Calculated properties

crystal	symmetry	case	theory	remark	surface energy σ [J/m2]
Cs2TlSb3As4 (011) surface	P212121, no. 19	-	r2SCAN+rVV10	-	0.22
LuCu6Ta7O22 (100) surface	C2, no. 5	-	r²SCAN	-	0.71
SrGe8 (01-12) surface	P-3m1, no. 164	-	r²SCAN	-	0.81
K13Sr6O6 (001) surface	P4/mmm, no. 123	alternative termination	r²SCAN	-	0.13
Te5Se (102) surface	P2/c, no. 13	-	r²SCAN	-	0.09
(NO)F·3HF (110) surface	Cc, no. 9	-	r2SCAN+rVV10	-	0.26
Bi(CO3)F (011) surface	Amm2, no. 38	-	r2SCAN+rVV10	may be polar	0.86
RuMo2Se4 (001) surface	P-1, no. 2	-	r2SCAN+rVV10	-	0.47
Ba8In8O19	Cm	(110) surface	r²SCAN	-	0.95
Ni11GaGe4Si2O24 (01-11) surface	P-3m1, no. 164	-	r²SCAN	-	1.24
CuC2H6SeCl (110) surface	P21/c, no. 14	-	r2SCAN+rVV10	perhaps lowered by a distortion	0.23
W2Mo2C3	P63/mmc	(10-11) surface	PBEsol	-	3.46
Ca7YPd8	Pmm2	(001) surface	r²SCAN	-	0.58
NiAs-type VTe (11-20) surface	P63/mmc, no. 194	-	r²SCAN	-	1.02
scrutinyite (PbO2)	-	(021) slab	r²SCAN	-	1.04
YBi7Mo4O24	P1	(111) surface	r²SCAN	-	0.59
TaBO4 (211) surface	I41/a, no. 88	-	r²SCAN	-	0.72
LiSrAlSb2	P2/m	(102) surface	r²SCAN	-	0.40
Co4Sn3Ge3Te6	R-3	(31-42) surface, no spin	r²SCAN	-	0.84
PbAs2Te4 (20-1) surface	C2/m, no. 12	-	r2SCAN+rVV10	-	0.30
Zn2ZrTiN4 (12-1) surface	Pc, no. 7	-	r²SCAN	may be polar	1.42
MgRhIn (111) surface	P42/mmc, no. 131	-	r²SCAN	-	1.34
NaYMgTeSe2 (01-15) surface	R3m, no. 160	-	r²SCAN	may be polar	0.47
ZnAl2SiN4 (100) surface	Pmc21, no. 26	-	r²SCAN	-	2.36